DFT results

## L12 Pt3Ti
hybrid DFT (HSE06) results
remark: doubtful
density of states within about 0.2 eV of the Fermi level: 0.180 states/eV per atom
mean Fermi velocity: 4.260 10⁵ m/s

## La4PtSe3 (space group Cmmm)
PET-OMAD-S (machine-learned potential) results
bulk modulus: 70 GPa

## Ag7Cu (space group P4/mmm), -2% biaxial strain in the (110) plane
DFT (r2SCAN) results
volume: 16.3 Å³/atom

## triclinic C12H4I4Te2S4 (space group P-1, #2)
HSE06+D3(BJ) results
formation energy: 0.25 eV/atom

## InAl2C (space group P63/mmc)
r²SCAN+rVV10 results
density of states within about 0.2 eV of the Fermi level: 0.118 states/eV per atom

## tetragonal Mo2PbSrO8 (space group I-4, #82), uniaxial strain ∥ [001]: -1.6%
OFR2 results
volume: 14.5 Å³/atom

## monoclinic Nb2Zr2Ge3 (space group C2/m, #12), (001) in-plane biaxial strain of +1.5%
DFT (r2SCAN) results
longest distance from Ge to its first shell of neighbours: 3.014 Å
strain normal to the (001) plane: -0.913 %

## orthorhombic WB4 (space group Immm, #71), +3.38% shear deformation between [100] and [010]
hybrid DFT (HSE06) results
calculated band gap: 0.00 eV

## trigonal BiMgKI6 (space group P312, #149), (0001) in-plane biaxial strain of +1%
hybrid DFT (HSE06) results
remark: doubtful
mean electron effective mass: 1.06 m_e

## tetragonal SnAg3Pt12 (space group P4/mmm, #123)
DFT (r2SCAN) results
volume: 15.8 Å³/atom

## Cs2HfF4Br2 (space group C2/m), +2% biaxial strain in the (001) plane
SOGGA results
calculated band gap: 4.92 eV

## monoclinic SnGaBa2As (space group P2_1/m, #11)
MACE-MPA-0 (machine-learned potential) results
bulk modulus: 23 GPa